{"compound": "TaNb₂MoCo₈", "space_group": "P4̄m2", "method": "rev-vdW-DF2", "calculated band-gap energy [eV]": 0.00}
{"compound": "Ti₂CO₂", "space_group": "I4̄m2", "system": "at 6 GPa", "method": "HSE06 hybrid DFT", "calculated band-gap energy [eV]": 1.63}
{"compound": "Pb2SnTiO6", "space_group": "I4/m", "method": "GGA-PBE", "calculated band-gap energy [eV]": 2.22}
{"compound": "wurtzite MgO", "space_group": "P63mc", "system": "+1.5% biaxial strain in the (11-20) plane", "method": "WC", "calculated band-gap energy [eV]": 3.37, "expt.": "unstrained MgO (Fm-3m): band gap 8.0 eV (probably optical gap)"}
{"compound": "Ge₂SiC", "space_group": "P3m1", "system": "at 1 GPa", "method": "rev-vdW-DF2", "calculated band-gap energy [eV]": 0.00}
{"compound": "CsSnClI2", "space_group": "Pmmm", "method": "HSE06 hybrid DFT", "calculated band-gap energy [eV]": 2.38}
{"compound": "cubic LaAlO3", "space_group": "Pm-3m", "system": "+2.25% biaxial strain in the (001) plane, other dimensions held", "method": "HSE06 hybrid DFT", "calculated band-gap energy [eV]": 4.61, "expt.": "unstrained LaAlO3 (perovskite, R-3c): band gap 5.6 eV"}
{"compound": "Ti₂MoN₃", "space_group": "P3̄m1", "method": "AM05", "calculated band-gap energy [eV]": 0.00}
{"compound": "SnSb2Se2Te2", "system": "sheet, +3.2% uniaxial strain along a shortest lattice vector", "method": "DFT-LDA", "calculated band-gap energy [eV]": 0.00}
{"compound": "NaTaO₃", "space_group": "R3c", "method": "PBE0@PBE", "calculated band-gap energy [eV]": 5.30, "expt.": "NaTaO3 (perovskite): band gap 4.0 eV (undoped photocatalyst)"}
{"compound": "Ni₃GeO₄", "space_group": "Cm", "system": "-2% uniaxial strain along [001]", "method": "rev-vdW-DF2", "calculated band-gap energy [eV]": 0.00}
{"compound": "Sr2NbInO6", "space_group": "Fm-3m", "method": "HSE06@PBE", "calculated band-gap energy [eV]": 5.63}
{"compound": "beta-GaN", "system": "+2.25% uniaxial strain along [001]", "method": "r2SCAN+D3(BJ)", "calculated band-gap energy [eV]": 2.10, "expt.": "unstrained GaN (cubic, F-43m): band gap 3.3 eV"}
{"compound": "LiLaV₂O₇", "space_group": "I4̄m2", "system": "+3% uniaxial strain along [110]", "method": "PBEsol+U", "calculated band-gap energy [eV]": 0.70}
{"compound": "Ag₂In", "space_group": "Cm", "system": "+2.4% biaxial strain in the (001) plane", "method": "GGA-PBE", "calculated band-gap energy [eV]": 0.00}
{"compound": "B1 RbCl", "method": "GGA-PBEsol", "calculated band-gap energy [eV]": 4.89, "expt.": "band gap 8.2 eV (rocksalt, 80 K, direct, Γ15(3/2)-Γ1 interband threshold, optical absorption)"}
{"compound": "Au₄Ag₅Sn₃", "space_group": "P3m1", "method": "GGA-PBE", "calculated band-gap energy [eV]": 0.00}
{"compound": "Co₃NiSiGe", "space_group": "Pm", "system": "+4.5% biaxial strain in the (010) plane, other dimensions held", "method": "GGA-PBE", "calculated band-gap energy [eV]": 0.00}
{"compound": "B2 MgY", "space_group": "Pm-3m", "system": "started as Pmma", "method": "GGA-PBEsol", "calculated band-gap energy [eV]": 0.00}
{"compound": "WNbCN", "space_group": "P6̄m2", "method": "r2SCAN meta-GGA", "calculated band-gap energy [eV]": 0.00}
{"compound": "TaVS₅", "space_group": "C2/m", "method": "GGA-PBE", "remark": "doubtful: the gap is so narrow that the bands may be crossed or inverted", "calculated band-gap energy [eV]": 0.08}
{"compound": "alpha-BeSO₄", "method": "HSE06+D3(BJ)", "calculated band-gap energy [eV]": 9.04}
{"compound": "MoSe₂", "system": "2D form", "method": "GFN1-xTB (tight binding)", "calculated band-gap energy [eV]": 1.30}
{"compound": "ordered ScAl₀.₅Ga₀.₅O₃", "space_group": "Cm", "system": "+2.4% biaxial strain in the (010) plane", "method": "GGA-PBEsol", "calculated band-gap energy [eV]": 2.54}